First-principles data

At the DFT (LDA) level, ordered Sn0.4Si0.4Ge0.2 (Cm) (remark: doubtful: it includes the strain energy of another functional's geometry) shows a mixing enthalpy with respect to C2/m Sn2Si3 and C2/m Sn2Ge3 of 5.295 meV atom⁻¹.